MoO2Cl2 adsorbed on Mo(110) surface covered by half a monolayer of oxygen on triply coordinated sites in a (2×1) pattern (surface cell area 1.12 nm²) was studied in RPBE//r²SCAN+rVV10 (remark: not checked against measurements; a bond of the adsorbed molecule is much longer than in the gas), where its adsorption energy of the intact molecule, negative when bound equals -0.34 eV.
(cyclopentadienyl)tris(dimethylamido)zirconium adsorbed on a full inhibitor layer of butanethiol (bound by BuSH → C4H9S* + ½ H2; 5.6 per nm²) on clean (100) surface of TiN (surface cell area 1.78 nm²) was studied in optB88-vdW//r²SCAN+rVV10 (remark: not checked against measurements; the reference layer relaxed to a lower form), where its adsorption energy of the intact molecule, negative when bound equals -0.76 eV.
HfCl4 adsorbed on a full inhibitor layer of 1,3-diisopropylimidazol-2-ylidene (bound by IiPr → C9H15N2* + ½ H2; 1.9 per nm²) on Ru (0001), bare (surface cell area 1.57 nm²) was studied in r²SCAN+rVV10 (remark: not checked against measurements), where its adsorption energy of the intact molecule, negative when bound equals -0.49 eV.
MoCl5 adsorbed on a full inhibitor layer of pinacolborane (bound by HBpin → BC6H12O2* + ½ H2; 2.7 per nm²), less one molecule per cell, on W (110), bare (surface cell area 1.48 nm²) was studied in rev-vdW-DF2//r²SCAN+rVV10 (remark: not checked against measurements), where its adsorption energy of the intact molecule, negative when bound equals -6.11 eV.
Tricarbonyl(trimethylenemethane)ruthenium adsorbed on a full inhibitor layer of thiophene (bound by thiophene → C4H3S* + ½ H2; 4.7 per nm²) on Cu (111), bare (surface cell area 1.48 nm²) was studied in optB88-vdW//r²SCAN+rVV10 (remark: not checked against measurements), where its adsorption energy of the intact molecule, negative when bound equals -0.61 eV.
Mo(CO)6 adsorbed on (101) face of α-cristobalite (SiO2) bearing 4.9 single silanol groups per square nanometer (surface cell area 1.63 nm²) was studied in r²SCAN+rVV10 (remark: not checked against measurements), where its adsorption energy of the intact molecule, negative when bound equals -0.55 eV.
Diethylzinc adsorbed on a full inhibitor layer of (dimethylamino)trimethylsilane (bound by SiMe3(NMe2) + H* → SiC3H9* + C2H7N; 2.7 per nm²), less one molecule per cell, on non-crystalline Al2O3 with 7.2 surface OH groups per square nanometer (surface cell area 1.11 nm²) was studied in ωB97M-V//r²SCAN+rVV10 (remark: not checked against measurements; one patch of a glass that a learned potential made; the slab has a lower form), where its adsorption energy of the intact molecule, negative when bound equals -1.28 eV.
Bis(ethylcyclopentadienyl)ruthenium adsorbed on a full inhibitor layer of aniline (bound by aniline → C6H6N* + H*; 1.7 per nm²) on amorphous HfO2 with no terminating surface groups (surface cell area 1.19 nm²) was studied in rev-vdW-DF2//r²SCAN+rVV10 (remark: not checked against measurements; crowded by its periodic images; one patch of a glass that a learned potential made), where its adsorption energy of the intact molecule, negative when bound equals -0.83 eV.